Measurements on NTi2 (P42/mnm) find a density of 4.913 g/cm³ (X-ray density). With r2SCAN, we obtain for NTi2 (R-3m) a shear modulus of 81.4 GPa, an elastic modulus (E) of 212 GPa, a ν of 0.30, a mass density of 4.87 g/cc, a K of 178 GPa and an elastic anisotropy index Aᵁ of 2.2.
Calculations on AuGe2In3Sr3 (P-62m) with r2SCAN yield a shear modulus of 34.8 GPa, an elastic modulus (E) of 84.9 GPa, a ν of 0.22, a mass density of 6.71 g/cc, a K of 50.7 GPa and an elastic anisotropy index Aᵁ of 0.17.
Calculations on Nb2PdAl (P4/mmm) with r2SCAN (remark: elastically unstable) yield a stiffness matrix element C11 of 171 GPa, a stiffness matrix element C12 of 212 GPa, a stiffness matrix element C13 of 132 GPa, a stiffness matrix element C33 of 262 GPa, a stiffness matrix element C44 of 94.5 GPa and a stiffness matrix element C66 of 92.0 GPa.
Calculations on YPtGa2 (Cmcm) with r2SCAN yield an interband part of Im ε(ω) at a photon energy of 0.5 eV of 30, an interband part of Im ε(ω) at a photon energy of 0.75 eV of 25, an interband part of Im ε(ω) at a photon energy of 1 eV of 22, an interband part of Im ε(ω) at a photon energy of 1.25 eV of 16, an interband part of Im ε(ω) at a photon energy of 1.5 eV of 23 and an interband part of Im ε(ω) at a photon energy of 2 eV of 22.
With r2SCAN, we obtain for ordered BaGe0.5Si0.5 (Amm2) a Ba 5p orbital occupancy per atom of 6.0, an occupied Ba 5p band center relative to the Fermi level of -14.19 eV, a Ge 4s orbital occupancy per atom of 1.6, an occupied Ge 4s band center relative to the Fermi level of -8.33 eV, a Ge 4p orbital occupancy per atom of 3.6 and an occupied Ge 4p band center relative to the Fermi level of -2.33 eV.
Calculations on Bi3GePd12 (P4/mmm) with r2SCAN yield a plasma frequency of 3.55 eV, an rms electron group velocity at EF of 3.27 ×10⁵ m/s, a ρλ of 15.1 ×10⁻¹⁶ Ω m², a minimum plasma energy ħω_p of 3.15 eV, a plasma frequency along the direction where it is highest of 3.73 eV and a product of resistivity and electron mean free path along the most favourable axis of 13.4 ×10⁻¹⁶ Ω m².
With r²SCAN+rVV10, we obtain for C14H16CdI2N4O2 (C2/c) an average net Bader charge per N atom of -1.34 e, an average net Bader charge per H atom of 0.13 e, an average net Bader charge per Cd atom of 0.97 e, an average net Bader charge per C atom of 0.42 e, an average net Bader charge per O atom of -1.24 e and an average net Bader charge per I atom of -0.53 e.
Calculations on Ba2InNpO6 (Fm-3m) with r2SCAN yield a Np-projected spin moment magnitude from a calculation with spin-orbit coupling of 1.67 Bohr magnetons.